Task: estimate the r2SCAN+U result for a neutral O vacancy in Sn4W4O17 (P1).
Answer: vacancy-induced change in total magnetic moment 0.00 μ_B

Task: estimate the HSE06 result for Zn₄Sb₂O₉ (#165).
Answer: net spin moment 0.00 μB per atom